Within DFT (r2SCAN), the (100) surface of LiGaSi2As4 [I-42m] (remark: may be polar) is found to have a surface energy of 1.01 J/m².
The (130) surface of Cs2LuGaO4 [Cc] was studied in DFT (r2SCAN), where its surface energy equals 0.56 J/m².
Within DFT (r2SCAN), the (100) surface of GdBiFe2O6 [P21/m] is found to have a surface energy of 1.01 J/m².
Within DFT (r2SCAN), the (100) surface of Si13As9 [P2/m] is found to have a surface energy of 0.27 J/m².
Be3AlAsTe3 (110) [Pmn2_1, orthorhombic] was studied in DFT (r2SCAN), where its surface energy equals 0.27 J/m².
Within DFT (r2SCAN), TiGeO4 (100) [I-4, tetragonal] is found to have a surface energy of 1.02 J/m².
Within DFT (r2SCAN), Co2AlSi2 (01-11) [P-3m1, trigonal] (no spin) is found to have a surface energy of 1.82 J/m².
Within DFT (r2SCAN), Pt4SeS3 (114) [I-42m, tetragonal] is found to have a surface energy of 0.98 J/m².
Within r2SCAN+rVV10, TiP2O7 (110) [Pc, monoclinic] (remark: may be polar) is found to have a surface energy of 0.92 J/m².
Within DFT (r2SCAN), Co2Sn3Te3 (4-3-11) [R-3, rhombohedral] (no spin) (remark: may be polar) is found to have a surface energy of 0.79 J/m².
The (110) surface of VW [Pm-3m] was studied in DFT (r2SCAN), where its surface energy equals 3.14 J/m².
Within DFT (r2SCAN), CsRbZrTe3 (110) [Pbcm, orthorhombic] is found to have a surface energy of 0.21 J/m².
Ag3Au3In (111) [Cm, monoclinic] was studied in DFT (r2SCAN), where its surface energy equals 0.91 J/m².
K3CuSn4 (110) [Pmmn, orthorhombic] was studied in DFT (r2SCAN) (remark: may be polar), where its surface energy equals 0.26 J/m².
The (01-15) surface of TiNb3Te3I5 [R3m] was studied in r2SCAN+rVV10 (remark: may be polar), where its surface energy equals 0.45 J/m².
Within DFT (r2SCAN), CsGaHf2O6 (010) [Immm, orthorhombic] (remark: may be polar) is found to have a surface energy of 1.26 J/m².
Within r2SCAN+rVV10, IrTe3 (011) [P2_1/c, monoclinic] is found to have a surface energy of 0.64 J/m².
Sr8BiSb3Se2 (112) [C2, monoclinic] was studied in r2SCAN+rVV10 (remark: may be polar), where its surface energy equals 0.68 J/m².
Within r2SCAN+rVV10, BS (0001) [P6_3/mmc, hexagonal] is found to have a surface energy of 0.15 J/m².
Within DFT (r2SCAN), Al5BO5 (20-21) [P3, trigonal] (remark: may be polar) is found to have a surface energy of 1.61 J/m².
CdI2-type TiTe2 (0001) was studied in r2SCAN+D4, where its surface energy equals 0.15 J/m².
Within DFT (r2SCAN), Li4Cu2O (111) [P4/nmm, tetragonal] (remark: perhaps lowered by a distortion) is found to have a surface energy of 0.57 J/m².
A (100)-oriented surface of linzhiite (FeSi2) was studied in DFT (r2SCAN), where its surface energy equals 1.94 J/m².
The (001) surface of BeSiB2P4 [I-4] was studied in DFT (r2SCAN) (remark: may be polar), where its surface energy equals 1.69 J/m².
Within DFT-LDA, the (10-11) surface of AgHg3 [P-6m2] is found to have a surface energy of 0.47 J/m².
Within r2SCAN+rVV10, the (011) surface of TlCdAsSe3 [Pmn21] (remark: may be polar) is found to have a surface energy of 0.40 J/m².
CrMnCo4GaSn (113) [P4/mmm, tetragonal] was studied in DFT (r2SCAN), where its surface energy equals 2.03 J/m².
Within DFT (r2SCAN), BaSnIr2O6 (001) [Cmcm, orthorhombic] is found to have a surface energy of 0.74 J/m².
Within DFT (PBEsol), Ni12B3P (021) [Pm, monoclinic] (no spin) is found to have a surface energy of 2.49 J/m².
AgIn3 (211) [Pm-3m, cubic] was studied in DFT (PBEsol), where its surface energy equals 0.45 J/m².
Within DFT (r2SCAN), the (20-21) surface of KAu5 [P6/mmm] is found to have a surface energy of 0.74 J/m².
Bi4CuGeIr7Te3Se8 (2-1-13) [R3, rhombohedral] was studied in DFT (r2SCAN) (remark: may be polar), where its surface energy equals 1.00 J/m².